First-principles data

We ran SCAN on CuLi2Sb (space group Fm-3m) and found that its cell volume per atom is 15.4 A^3/atom.
When tetragonal Cd4S2TeSe (space group P4mm, tetragonal) is calculated with r2SCAN+rVV10 (remark: doubtful: it relaxed to a cell whose proportions differ from the given one's by over 8%), the DOS at the Fermi level is 0.087 states/eV per atom.
We ran GFN1-xTB (tight binding) on trigonal ordered AlP0.5As0.5 (space group P3m1, trigonal) and found that its bulk modulus B0 is 69 GPa.
We ran WC on TiCoGe2Si2 (space group R3m) and found that its DOS near EF (about ±0.2 eV) is 0.378 states/eV per atom.
We ran GW (G0W0@PBE) on rhombohedral LiAsF6 (lithium hexafluoroarsenate) (space group R-3, rhombohedral) and found that its calculated band gap is 9.97 eV.
When trigonal WMo3S4Se4 (space group P3m1, trigonal) (-1.5% axial strain in the [11-20] direction) is calculated with PET-MAD-S 1.6+D3(BJ) (machine-learned potential), the energy relative to the unstrained structure is 2.726 meV atom⁻¹ and the axial stress under uniaxial loading (tensile positive) is -3.016 GPa.
When trigonal CdMg2N2 (space group P-3m1, trigonal) is calculated with HSE06, the calculated direct gap Eg,dir is 1.658 eV.
We ran PBE on monoclinic CuNi3Sn2Bi (space group Cm, monoclinic) (+2% [001] uniaxial strain, lateral dimensions fixed) and found that its DOS near EF (about ±0.2 eV) is 0.596 states/eV per atom, its energy relative to the unstrained structure is 2.892 meV atom⁻¹ and its axial stress under uniaxial loading (tensile positive) is 2.448 GPa.